{"formula": "C2HfTa", "sg": "#166", "xc": "PET-MAD-S 1.6 (machine-learned potential)", "formation energy [eV per atom]": -1.0}